Task: estimate the HSE06 ΔSCF on r2SCAN+rVV10 geometries result for a surface Ge atom (bonded to 3 Ge, and to Cl of the adsorbate; 0.6 Å below the adsorbate-free surface's top heavy atom) beside intact adsorbed HfCl4 on bare Ge(100) in the p(2×2) buckled-dimer reconstruction (coverage 0.78 per nm²) (remark: its lab check passed, but had no case like this; a 3p hole stands in for the 3d one).
Answer: core-level Ge 3d5/2 binding energy (from the vacuum level of the adsorbate-free surface, calibrated to one measured line) 34.35 eV and core-level Ge 3d5/2 binding-energy shift (relative to the substrate's own line) 0.53 eV

Q: What does HISS give for N on Si's site in β-Si3N4 in P63/m (net spin 1 μB at charge 0 and 0 μB at charge -1, in a metastable form at charge -1) (remark: such values missed their lab check)?
A: The relaxation energy (charge 0, from the geometry of charge -1) is 0.74 eV, the Huang Rhys factor (charge 0, from the geometry of charge -1) is 10, the effective phonon energy (charge 0, along the 0/-1 configuration coordinate) is 62 meV, the relaxation energy (charge -1, from the geometry of charge 0) is 0.74 eV, the Huang Rhys factor (charge -1, from the geometry of charge 0) is 10 and the effective phonon energy (charge -1, along the 0/-1 configuration coordinate) is 60 meV.

Task: estimate the LAK result for A15 Mo₃Sn in Pm3̄n, #223 (r2SCAN structure).
Answer: product ρλ of resistivity and mean free path (constant mean free path) 9.84 ×10⁻¹⁶ Ω m²

Q: What does scalar-relativistic ωB97M-V give for an isolated pair of neutral V and Tc atoms (lowest electronic state found, relative to the separate atoms) (remark: not checked against measurements)?
A: The interaction energy (0.6 Å apart) is 934.7 eV, the interaction energy (0.7 Å apart) is 523.4 eV, the interaction energy (0.8 Å apart) is 289.8 eV, the interaction energy (0.9 Å apart) is 163.7 eV, the interaction energy (1 Å apart) is 93.56 eV and the interaction energy (1.1 Å apart) is 52.80 eV.

Task: estimate the r2SCAN+rVV10 result for the reaction [C6H5N]H* + Mo(NtBu)2(NMe2)2 → [C6H5N]Mo(NtBu)2(NMe2)* + HNMe2 (Mo(NtBu)2(NMe2)2 = bis(tert-butylimido)bis(dimethylamido)molybdenum) at a full inhibitor layer of aniline (bound by aniline + OH* → C6H6N* + H2O; 4.5 per nm²), less one molecule per cell, on amorphous Al₂O₃ film surface with an areal OH density of 7.2/nm² (1.11 nm² cell) (remark: one patch of a glass that a learned potential made; the slab has a lower form).
Answer: Bader charge of the reacting H atom at the transition state 0.46 e and Bader charge of the reacting Mo atom at the transition state 2.26 e

Q: What does RPBE//rev-vdW-DF2 give for the reaction Ta(N(CH3)2)3(NH2)* → Ta(HN(CH3)2)(N(CH3)2)2(NH)* on N-terminated ε-TaN(10-11) (remark: this method puts whole depositions too far uphill)?
A: The reaction energy (each species adsorbed separately) is -0.40 eV.

Q: What does ωB97M-V//ωB97X-D3(BJ) give for gaseous ReF6 (name: rhenium hexafluoride)?
A: The Re 5d share of the extra electron's orbital in the relaxed anion is 63 %, the F 2p share of the extra electron's orbital in the relaxed anion is 33 %, the share of the extra electron's orbital in the relaxed anion that lies outside the free atoms' occupied shells is 4 % and the root-mean-square radius of the extra electron's orbital in the relaxed anion is 1.4 Å.

Task: estimate the r2SCAN meta-GGA result for a Zn atom (bonded to 5 O; to 4 O without the defect; 3.31 Å from the defect) at an O vacancy holding one H (charge -1; as H on metal; the missing O was bonded to 1 In, 1 Ga and 2 Zn; nearest metals Ga at 1.5 Å, In at 1.9 Å, Zn at 2.2 Å, In at 3.0 Å and In at 3.6 Å) in amorphous In-Ga-Zn-O (In:Ga:Zn = 2:1:2) (remark: such values missed their lab check; a learned potential made the glass; metals trap two of the electrons, and in HSE06 such forms are almost never as stable as charge +1; the sign means little, as η is near 1).
Answer: quadrupole coupling C_Q of ⁶⁷Zn -5.8 MHz and field-gradient asymmetry η 0.96

Task: estimate the optB88-vdW//rev-vdW-DF2 result for SiBr₂Cl/NbSi₂(101̄2) (Si-terminated) (remark: the same calculation in rev-vdW-DF2 missed its lab check; some starts fell apart, so it may be short-lived).
Answer: formation energy (against HCl(g), SiH4(g), HBr(g) and H2(g)) -3.50 eV

Q: What does transition-state theory on optB88-vdW//r2SCAN+rVV10 give for (cyclopentadienyl)tris(dimethylamido)hafnium adsorbed on a full inhibitor layer of CF3COOH (bound by CF3COOH → C2O2F3* + ½ H2; 6.1 per nm²), less one molecule per cell, on clean Cu(111) (1.48 nm² cell) (remark: not checked against measurements; the adsorbed precursor is ionized, so this holds only at about one per cell; with estimated vibrations)?
A: The Arrhenius activation energy of molecular desorption (250 °C) is 1.19 eV, the log10 of the rate constant of molecular desorption in s⁻¹ (150 °C) is 4.9, the log10 of the rate constant of molecular desorption in s⁻¹ (250 °C) is 7.6 and the log10 of the rate constant of molecular desorption in s⁻¹ (350 °C) is 9.4.

Q: What does RPBE give for zirconium at the [11̄0] tilt Σ3 (111) symmetric coincidence-site-lattice grain boundary in BCC Mo (one solute atom per 0.69 nm²) (remark: only its sign in r2SCAN was checked against measurements)?
A: The Rice-Wang change in the work of separation per solute atom (negative if embrittling) (solute at its most stable site on either fracture surface) is -0.46 eV.

Q: What does PBE0-D3(BJ)/SMD//B3LYP-D4 give for H₃O⁺-mediated hydrolysis of the Si–C bond of the SiC or SiCO model cluster Si(CH₂SiH₃)(OH)₂-CH₂SiH₃ in water (3 further explicit waters, etchant at 1 mol/L, direct path with no adduct) (remark: this method missed its lab check; a lower path may exist; probably too high, as the hydronium must stay beside the bond)?
A: The Gibbs energy barrier at 25 °C (largest rise from the reactants or any minimum reached first) is 152.9 kJ/mol and the log10 of the Eyring rate per bond in s⁻¹ (25 °C, 1 mol/L of etchant) is -14.0.